DFT results

- gaseous tBuI, name: tert-butyl iodide: ωB97X-D3(BJ) Hirshfeld charge on each CH3 group 0.02 e, Hirshfeld charge on the C atom that bears no H 0.00 e, Hirshfeld charge on the I atom -0.06 e